First-principles data

At the rev-vdW-DF2//r2SCAN+rVV10 level, an inhibitor layer of acetic acid (bound by AcOH + OH* → C2H3O2* + H2O) on amorphous Ta<sub>2</sub>O<sub>5</sub> surface bearing 4.7 OH groups per nm² (1.27 nm² cell) (remark: r2SCAN+rVV10 missed its lab check on layers' densities and losses; one patch of a glass that a learned potential made; the slab has a lower form) shows a coverage-dependent reaction energy per added molecule (0 to 0.8 molecules per nm²) of -0.48 eV, a coverage-dependent reaction energy per added molecule (0.8 to 1.6 molecules per nm²) of -0.47 eV, a coverage-dependent reaction energy per added molecule (1.6 to 2.4 molecules per nm²) of -0.17 eV, a coverage-dependent reaction energy per added molecule (2.4 to 3.1 molecules per nm²) of -0.06 eV and a coverage-dependent reaction energy per added molecule (3.1 to 3.9 molecules per nm²) of -0.01 eV.